First-principles data

| Formula | System | Functional | Remark | φ (coverage 5.7 nm⁻²) [eV] | Adsorbate Bader charge, averaged over the adlayer, at 5.7 adsorbates/nm² [e] |
|---|---|---|---|---|---|
| an adlayer of CN on Al/Cu-terminated η2-CuAl(001) (axes b < c < a) | 1.23 nm² cell | rev-vdW-DF2 | the surface itself rearranges | 5.09 | -1.06 |